Calculated properties

Calculations on PtIn6Bi2 (#189) with r²SCAN+rVV10 yield a V/N of 26.1 Å³/atom.